With DFT-LDA, we obtain for layered LiMoO2 (space group R-3m, rhombohedral) a density of states within about 0.2 eV of the Fermi level of 0.249 states/eV per atom and a mean Fermi velocity of 6.765 10⁵ m/s.

With DFT (PBE), we obtain for a (100) film of Fe2Ni3 (about 7 Å thick ({211} on the underlying cubic axes), with Pt for the outermost Fe) a density of states within about 0.2 eV of the Fermi level of 1.102 states/eV per atom, a spin polarisation near the Fermi level of -56.42 % and a largest spin moment on one atom of 2.703 μB.

With DFT (PBE), we obtain for the Cu2 Sb2 Sr1(100) surface (space group P4/nmm, tetragonal) (11.5 Å thick film) a density of states within about 0.2 eV of the Fermi level of 0.315 states/eV per atom.

Calculations on I1 Mo1 P1 (space group P63mc, hexagonal) with LDA (VWN) yield a density of states within about 0.2 eV of the Fermi level of 0.254 states/eV per atom.

Calculations on PtNiGeSi (space group Pmm2) with DFT (PBE) yield a density of states within about 0.2 eV of the Fermi level of 0.228 states/eV per atom and a mean Fermi velocity of 6.517 10⁵ m/s.

With r2SCAN meta-GGA, we obtain for V2MnFe (space group P4/mmm) (remark: doubtful) a density of states within about 0.2 eV of the Fermi level of 0.426 states/eV per atom, a mean Fermi velocity of 4.628 10⁵ m/s, a spin polarisation near the Fermi level of 40.25 % and a largest spin moment on one atom of 2.929 μB.

With DFT (PBEsol), we obtain for the (001) surface of B20 RhGe (space group P213) (7.3 Å film) a density of states within about 0.2 eV of the Fermi level of 0.630 states/eV per atom.

Calculations on the Co1 Ge1 Ni1 Si1(010) surface (space group Pmc21, orthorhombic) (17.8 Å thick film) with DFT (PBEsol) yield a density of states within about 0.2 eV of the Fermi level of 0.378 states/eV per atom.

Calculations on the (010) surface of TaWMo2 (space group Cmm2) (9.1 Å film) with DFT (PBEsol) yield a density of states within about 0.2 eV of the Fermi level of 0.778 states/eV per atom.

Calculations on the B2 La3 N3 Ni2(100) surface (space group I4/mmm, tetragonal) (5.6 Å thick film) with DFT (PBE) yield a density of states within about 0.2 eV of the Fermi level of 0.472 states/eV per atom.

Calculations on the ordered Ga0.5Al0.5(10-10) surface (space group R-3m, rhombohedral) (8.3 Å thick film) with RPBE (remark: doubtful) yield a density of states within about 0.2 eV of the Fermi level of 0.409 states/eV per atom.

With DFT (PBE), we obtain for rock-salt TiN (space group Fm-3m, cubic) a density of states within about 0.2 eV of the Fermi level of 0.401 states/eV per atom and a mean Fermi velocity of 7.365 10⁵ m/s.